substitutional Co on the Pt site at the PtSi(001)/Si(001) interface, 0.84×10¹⁴ atoms/cm² by r2SCAN (remark: an idealized interface; this method failed its lab check) -> ΔE (interstitial in Si bulk minus main interface site) 2.15 eV, energy relative to the main interface site (Pt site, third atomic layer of PtSi) 0.20 eV, relative energy for Pt-site substitution in the fourth PtSi atomic layer (main interface site = 0) 0.00 eV, energy for Pt-site substitution in the PtSi interior with respect to the main interfacial site -0.29 eV
substitutional Hf at the SiO2/Si(111) interface, Si site, abrupt interface model, 1.95×10¹⁴ atoms/cm² by HSE06 (remark: a nearly equal site gives another shift; energies inside the oxide are probably several eV too high; a lone dopant may differ; an idealized interface; this method failed its lab check) -> relative energy when substituting for Si in the bulk-like region of Si (main interface site = 0) 4.09 eV, ΔE_site (Si-substitutional, at interface, main interface site = 0) -0.05 eV, energy for Si-site substitution in the SiO2 interior with respect to the main interfacial site 0.66 eV
interfacial aluminum impurity on silicon lattice sites, NiSi(212) on Si(001), 1.69×10¹⁴ atoms/cm² by r2SCAN (remark: a nearly equal site gives another shift; the contact is strongly strained; an idealized interface; this method failed its lab check) -> relative energy when substituting for Si in the bulk-like region of Si (main interface site = 0) 1.53 eV, ΔE (substituting for Si in Si atomic layer 7, with respect to the main interfacial site) 1.49 eV, E(Si site, 3rd atomic layer of Si) − E(main interface site) 0.99 eV, substitutional impurity energy in the first atomic plane of silicon, referenced to the principal interfacial site 0.29 eV, site energy when replacing silicon in the second atomic layer of NiSi, with the main interface site taken as zero 0.00 eV, energy relative to the main interface site (Si site, third atomic layer of NiSi) 0.06 eV
interfacial arsenic impurity on silicon lattice sites, Er3Si5(11-21) on Si(001), 1.69×10¹⁴ atoms/cm² by r2SCAN (remark: a lone dopant may differ; an idealized interface; this method failed its lab check) -> relative energy when substituting for Si in the bulk-like region of Si (main interface site = 0) 1.34 eV, ΔE (substituting for Si in Si atomic layer 7, with respect to the main interfacial site) 1.24 eV, E(Si site, 3rd atomic layer of Si) − E(main interface site) 0.92 eV, substitutional impurity energy in the first atomic plane of silicon, referenced to the principal interfacial site 0.29 eV, energy of the Si-site substitutional defect in the first atomic layer on the Er3Si5 side, relative to the primary interface site 0.00 eV, energy relative to the main interface site (Si site, third atomic layer of Er3Si5) 0.04 eV
C in place of As at the interface of Pt(001) on GaAs(001), 1.56×10¹⁴ per cm² by HSE06 (remark: an idealized interface; the same calculation in r2SCAN failed its lab check on Si and Ge) -> energy for As-site substitution in the GaAs interior with respect to the main interfacial site 0.89 eV, relative energy for As-site substitution in the fourth GaAs atomic layer (main interface site = 0) 0.49 eV, site energy when replacing arsenic in the second atomic layer of GaAs, with the main interface site taken as zero 0.00 eV
substitutional As at the SiO2/Si(110) interface, Si site, abrupt interface model, 1.59×10¹⁴ atoms/cm² by HSE06 (remark: a nearly equal site gives another shift; energies inside the oxide are probably several eV too high; an idealized interface; this method failed its lab check) -> relative energy when substituting for Si in the bulk-like region of Si (main interface site = 0) -0.03 eV, E(Si site, 2nd atomic layer of Si) − E(main interface site) 0.00 eV, energy for Si-site substitution in the SiO2 interior with respect to the main interfacial site 6.16 eV
Cl_i at the PtSi(001)/Si(001) interface, 0.84×10¹⁴ atoms/cm² by HSE06 (remark: another sort of site lies lower; an idealized interface; the same calculation in r2SCAN failed its lab check) -> ΔE (interstitial in Si bulk minus main interface site) 3.04 eV, energy of an interstitial at the interface relative to the main interface site 0.00 eV, ΔE_site (Pt-substitutional, at interface, main interface site = 0) -0.22 eV, relative energy of an interstitial in the bulk of PtSi (main interface site as zero) 4.94 eV
aluminum replacing silicon at the sevenfold interface between CoSi2(001) and Si(001), 1.69×10¹⁴ atoms/cm² by HSE06 (remark: another sort of site lies lower; the contact is strongly strained; an idealized interface; the same calculation in r2SCAN failed its lab check) -> relative energy when substituting for Si in the bulk-like region of Si (main interface site = 0) 1.34 eV, E(Si site, 3rd atomic layer of Si) − E(main interface site) 0.80 eV, energy of an interstitial at the interface relative to the main interface site -0.71 eV, site energy when replacing silicon in the second atomic layer of CoSi2, with the main interface site taken as zero 0.00 eV, energy for Si-site substitution in the CoSi2 interior with respect to the main interfacial site 0.23 eV
C in place of Ge or Si at the interface of Si0.75Ge0.25 on Si(001), 1.69×10¹⁴ per cm² by r2SCAN (remark: the alloy is an ordered stand-in) -> relative energy when substituting for Si in the bulk-like region of Si (main interface site = 0) 0.04 eV, energy for Si-site substitution in the sixth atomic plane of Si with respect to the main interfacial site 0.04 eV, E(Si site, 3rd atomic layer of Si) − E(main interface site) 0.00 eV, E(Si site, 2nd atomic layer of Si) − E(main interface site) 0.00 eV, substitutional impurity energy in the first atomic plane of silicon, referenced to the principal interfacial site 0.03 eV, energy for Si-site substitution in the Si0.75Ge0.25 interior with respect to the main interfacial site 0.11 eV
P substituting for Ge or Si at the NiSi0.5Ge0.5(10-1)/Si0.5Ge0.5(111) interface, 1.88×10¹⁴ atoms/cm² by r2SCAN (remark: an idealized interface; this method failed its lab check) -> energy for Si-site substitution in the Si0.5Ge0.5 interior with respect to the main interfacial site 1.48 eV, energy for Ge-site substitution in the Si0.5Ge0.5 interior with respect to the main interfacial site 1.41 eV, energy at the Ge site in the sixth atomic layer of Si0.5Ge0.5 relative to the main interface site 1.37 eV, energy relative to the main interface site (Si site, third atomic layer of Si0.5Ge0.5) 1.22 eV, energy of the Ge-site substitutional defect in the first atomic layer on the Si0.5Ge0.5 side, relative to the primary interface site 0.87 eV, energy of the Ge-site substitutional defect in the first atomic layer on the NiSi0.5Ge0.5 side, relative to the primary interface site 0.00 eV
P impurity on the Si site at the interface between C54-phase TiSi2(010) and Si(001), 1.35×10¹⁴ atoms/cm² by r2SCAN (remark: a nearly equal site gives another shift; the contact is strongly strained; an idealized interface; this method failed its lab check) -> relative energy when substituting for Si in the bulk-like region of Si (main interface site = 0) 0.94 eV, ΔE (substituting for Si in Si atomic layer 7, with respect to the main interfacial site) 0.84 eV, E(Si site, 3rd atomic layer of Si) − E(main interface site) 0.21 eV, E(Si site, 2nd atomic layer of Si) − E(main interface site) 0.01 eV, substitutional impurity energy in the first atomic plane of silicon, referenced to the principal interfacial site 0.06 eV, E(X_Si, second atomic layer, C54-TiSi2) − E(main interface site) 0.00 eV
magnesium substituting for indium at the Au(001)/InP(001) interface, 1.43×10¹⁴ atoms/cm² by HSE06 (remark: a lone dopant may differ; an idealized interface; the same calculation in r2SCAN failed its lab check on Si and Ge) -> energy relative to the main interface site (In site, third atomic layer of InP) 0.26 eV, energy of the In-site substitutional defect in the first atomic layer on the InP side, relative to the primary interface site 0.00 eV
Sn substituting for Si at the NiSi2(110)/Si(110) interface, 1.59×10¹⁴ atoms/cm² by r2SCAN (remark: an idealized interface; this method failed its lab check) -> relative energy when substituting for Si in the bulk-like region of Si (main interface site = 0) 0.17 eV, relative energy when substituting for Si in the 5th Si atomic layer (main interface site = 0) 0.16 eV, E(Si site, 3rd atomic layer of Si) − E(main interface site) 0.15 eV, E(Si site, 2nd atomic layer of Si) − E(main interface site) 0.13 eV, substitutional impurity energy in the first atomic plane of silicon, referenced to the principal interfacial site 0.00 eV, energy of the Si-site substitutional defect in the first atomic layer on the NiSi2 side, relative to the primary interface site 0.10 eV
interfacial antimony impurity on germanium lattice sites, NiGe(010) on Ge(001), 1.55×10¹⁴ atoms/cm² by r2SCAN (remark: a lone dopant may differ; an idealized interface; this method failed its lab check) -> relative energy when substituting for Ge in the bulk-like region of Ge (main interface site = 0) 0.93 eV, ΔE (substituting for Ge in Ge atomic layer 7, with respect to the main interfacial site) 0.71 eV, E(Ge site, 3rd atomic layer of Ge) − E(main interface site) 0.29 eV, E(Ge site, 2nd atomic layer of Ge) − E(main interface site) 0.12 eV, substitutional impurity energy in the first atomic plane of germanium, referenced to the principal interfacial site 0.00 eV, energy for Ge-site substitution in the NiGe interior with respect to the main interfacial site 0.42 eV
NiSi0.5Ge0.5(010)/Si0.5Ge0.5(001) interface with Ir substituted for Ni, 1.62×10¹⁴ atoms/cm² by r2SCAN (remark: an idealized interface; this method failed its lab check) -> energy for Si-site substitution in the Si0.5Ge0.5 interior with respect to the main interfacial site 2.01 eV, energy for Ge-site substitution in the Si0.5Ge0.5 interior with respect to the main interfacial site 2.04 eV, site energy when replacing nickel in the second atomic layer of NiSi0.5Ge0.5, with the main interface site taken as zero 0.00 eV, energy relative to the main interface site (Ni site, third atomic layer of NiSi0.5Ge0.5) 0.24 eV, energy for Ni-site substitution in the NiSi0.5Ge0.5 interior with respect to the main interfacial site 0.32 eV
Si0.5Ge0.5 on (111) Si with C substitution for either Ge or Si at the interface, 1.95×10¹⁴ atoms/cm² by HSE06 (remark: the alloy is an ordered stand-in) -> relative energy when substituting for Si in the bulk-like region of Si (main interface site = 0) 0.09 eV, E(Si site, 2nd atomic layer of Si) − E(main interface site) 0.02 eV, energy of the Si-site substitutional defect in the first atomic layer on the Si0.5Ge0.5 side, relative to the primary interface site 0.00 eV, energy for Ge-site substitution in the Si0.5Ge0.5 interior with respect to the main interfacial site 0.12 eV
interstitial O at the NiSi0.5Ge0.5(010)/Si0.5Ge0.5(001) interface, 1.62×10¹⁴ atoms/cm² by HSE06 (remark: another sort of site lies lower; an idealized interface; the same calculation in r2SCAN failed its lab check) -> relative energy of an interstitial in the bulk of Si0.5Ge0.5 (main interface site as zero) 0.35 eV, energy of an interstitial at the interface relative to the main interface site 0.00 eV, relative energy of an interstitial in the bulk of NiSi0.5Ge0.5 (main interface site as zero) 3.02 eV
Te in place of Si at the interface of SiO2 on Si(001), model with a dimer, 1.69×10¹⁴ per cm² by HSE06 (remark: another sort of site lies lower; energies inside the oxide are probably several eV too high; a lone dopant may differ; an idealized interface; this method failed its lab check) -> relative energy when substituting for Si in the bulk-like region of Si (main interface site = 0) 0.36 eV, E(Si site, 3rd atomic layer of Si) − E(main interface site) 0.00 eV, ΔE_site (O-substitutional, at interface, main interface site = 0) -1.18 eV, energy for Si-site substitution in the SiO2 interior with respect to the main interfacial site 5.65 eV
In_Si at the Ag(111)/Si(111) interface, 1.95×10¹⁴ atoms/cm² by HSE06 (remark: another sort of site lies lower; a lone dopant may differ; an idealized interface; the same calculation in r2SCAN failed its lab check) -> relative energy when substituting for Si in the bulk-like region of Si (main interface site = 0) 0.69 eV, E(Si site, 3rd atomic layer of Si) − E(main interface site) 0.43 eV, substitutional impurity energy in the first atomic plane of silicon, referenced to the principal interfacial site 0.00 eV, substitutional impurity energy in the first atomic plane of silver, referenced to the principal interfacial site -1.39 eV
substitutional N at the SiO2/Si(111) interface, Si site, abrupt interface model, 1.95×10¹⁴ atoms/cm² by r2SCAN (remark: another sort of site lies lower; energies inside the oxide are probably several eV too high; an idealized interface; this method failed its lab check) -> ΔE_site (O-substitutional, at interface, main interface site = 0) -0.54 eV, energy for O-site substitution in the SiO2 interior with respect to the main interfacial site 0.30 eV, energy for Si-site substitution in the SiO2 interior with respect to the main interfacial site 12.78 eV
C substituting for Si at the TiN(001)/Si(001) interface, 1.35×10¹⁴ atoms/cm² by HSE06 (remark: an idealized interface; the same calculation in r2SCAN failed its lab check) -> relative energy when substituting for Si in the bulk-like region of Si (main interface site = 0) 0.87 eV, E(Si site, 3rd atomic layer of Si) − E(main interface site) 0.38 eV, substitutional impurity energy in the first atomic plane of silicon, referenced to the principal interfacial site 0.00 eV
In substituting for Si at the Si(110)/SiO2 interface (graded model), 1.59×10¹⁴ atoms/cm² by HSE06 (remark: energies inside the insulator are largely the cost of charging the slab; an idealized interface; this method failed its lab check) -> relative energy when substituting for Si in the bulk-like region of Si (main interface site = 0) 0.40 eV, E(Si site, 2nd atomic layer of Si) − E(main interface site) 0.00 eV
Bi impurity on the Si site at the interface between C54-phase TiSi2(010) and Si(001), 1.35×10¹⁴ atoms/cm² by HSE06 (remark: the contact is strongly strained; an idealized interface; the same calculation in r2SCAN failed its lab check) -> relative energy when substituting for Si in the bulk-like region of Si (main interface site = 0) 1.29 eV, E(Si site, 3rd atomic layer of Si) − E(main interface site) 0.21 eV, E(Si site, 2nd atomic layer of Si) − E(main interface site) 0.00 eV, energy difference between X_Si in bulk TiSi2 (C54) and the impurity at the main interface site (bulk minus interface) 1.22 eV
Zr in place of Mo at the interface of Mo(110) on 4H-SiC(0001), 1.22×10¹⁴ per cm² by HSE06 (remark: the contact is strongly strained; an idealized interface; the same calculation in r2SCAN failed its lab check on Si and Ge) -> substitutional impurity energy in the first atomic plane of molybdenum, referenced to the principal interfacial site 0.00 eV, relative energy when substituting for Mo in the bulk-like region of Mo (main interface site = 0) 1.21 eV